DFT (r2SCAN) run on Al₈NiPt₃ (No. 221) finished: lowest optical phonon at the zone centre (negative if imaginary) = 108.3 cm⁻¹
WC run on AsHfSb (No. 129) finished: density of states within about 0.2 eV of the Fermi level = 0.319 states/eV per atom
DFT-PBEsol run on CuOSSc (No. 129) finished: static dielectric constant = 40.0
SevenNet-l3i5 (machine-learned potential) run on AlAsPTl (No. 160), using the InAlPAs cell parameters finished: lowest optical phonon at the zone centre (negative if imaginary) = 37.44 cm⁻¹
hybrid DFT (HSE06) run on AgIrS₂ (No. 166) finished: formation energy = -0.46 eV per atom
hybrid DFT (HSE06) run on NSY₂ (No. 160) finished: density of states within about 0.2 eV of the Fermi level = 0.395 states/eV per atom, mean Fermi velocity = 4.320 10⁵ m/s
hybrid DFT (HSE06) run on GePbSi (No. 2) finished: volume = 26.9 Å³ per atom
DFT-PBEsol run on CaLa₂O₆Ti (No. 146), using the CaLa₂HfO₆ cell parameters finished: static dielectric constant = 30.1